First-principles data

Within TASK, NaAs3O4I2 in Amm2 is found to have a computed minimum direct energy gap of 1.498 eV. Within r²SCAN, post-perovskite magnesium metagermanate in Cmcm, no. 63 (+1% biaxial strain in the (001) plane) is found to have a unit-cell parameter a of 2.838 Å, a lattice parameter b of 9.428 Å, a c-axis lattice parameter of 6.903 Å, a theoretical density of 5.211 g/cc, an average nearest-neighbor distance of 1.936 Å and a shortest Ge–X distance (X in the first shell) of 1.897 Å. Measurements on unstrained MgGeO3 (ilmenite, R-3) find a density of 4.97 g/cm³. Within PET-MAD-S 1.6 (machine-learned potential), InB2NSb2 in P3m1 is found to have a mean atomic volume of 17.6 A^3/atom. Within r²SCAN, CrB-type YCo in Cmcm is found to have a mean atomic volume of 20.1 A^3/atom. Within HSE06, GeTa2Ti in Cmcm, no. 63 (remark: without LO-TO splitting) is found to have a highest phonon wavenumber at q = 0 (without LO–TO splitting) of 286 cm^-1. AgLaPb in P6_3mc, no. 186 was studied in HSE06, where its computed energy gap equals 0.00 eV. Cl4CsH2K in I422, no. 97 was studied in r²SCAN, where its mean atomic volume equals 27.4 A^3/atom. Within PBEsol+DMFT, SrCaCoMoO6 in P4/n is found to have a maximum dynamically screened moment of a d shell in the paramagnetic state of 2.790 μB and an instantaneous d-shell moment (maximum over sites) of 2.838 μB. AsHfNi5 in P4/mmm, no. 123 (on the lattice of TiNi5As) was studied in r²SCAN, where its computed energy gap equals 0.00 eV. Within SevenNet-0 (machine-learned potential), Au3AgIn3Bi2 in C2221 is found to have an E_f of -0.11 eV atom⁻¹. Within PBEsol, tetragonal molybdenum monoboride is found to have a computed energy gap of 0.00 eV. As measured, it has a band gap of 0 eV (α, metallic, no gap). Ge3U in Pm-3m, no. 221 was studied in r²SCAN-L, where its density of states N(E) averaged over approximately EF ± 0.2 eV equals 0.947 states/eV per atom and its average Fermi velocity equals 3.263 10⁵ m/s.